PBEsol run on Sc3Cu7Zn2 in C2/m, neutral Cu vacancy (7-fold site), 36-atom cell, from the pure elements finished: ΔE_f = 1.4 eV
LDA run on LaYNi2Ge4 in C2 finished: D(E) averaged from about 0.4 eV below to about 0.4 eV above E_F = 0.428 states/eV per atom
HSE06 run on Cd₃HgS₃Se in #38, neutral cadmium antisite on the mercury site, 32 atoms per supercell finished: theoretical largest eigenvalue gap in the neighborhood of the Fermi level = 1.525 eV, theoretical energy separation between the highest filled and lowest empty states = 1.525 eV
HSE06 run on La₆As₂P₃S in #12 finished: D(E) averaged from about 0.4 eV below to about 0.4 eV above E_F = 0.185 states/eV per atom
HISS run on La₂Pt₈P in #8, neutral lanthanum vacancy, 33 atoms per supercell finished: D(E) averaged from about 0.4 eV below to about 0.4 eV above E_F = 0.334 states/eV per atom
HISS+SOC run on δ-platinum dibismuthide, (001) surface plane, 10.4-Å-thick slab finished: theoretical E_g = 0.0 eV; vs experiment: bulk PtBi2 (β, Pa-3): band gap 0 eV (a metal, no gap)
HSE06 run on BaMoO₄ (barium molybdate) in #11 finished: min. internuclear distance = 1.738 Å
r2SCAN+rVV10 run on hafnon (hafnium silicate) finished: theoretical largest eigenvalue gap in the neighborhood of the Fermi level = 6.020 eV, theoretical energy separation between the highest filled and lowest empty states = 6.020 eV; vs experiment: HfSiO4 (amorphous): band gap 6.0 eV